Calculated properties

DFT (PBEsol) gives the (100) surface of BaIr2BAs (I4mm) (11.9 Å film) a surface energy γ of 1.38 J/m2.
DFT (PBEsol) predicts that SrLaPt$_{2}$As$_{2}$ (P$\bar{3}$m1) has a wavenumber of the lowest-lying optical phonon at the Brillouin zone centre (negative if imaginary) of 39.37 cm^-1.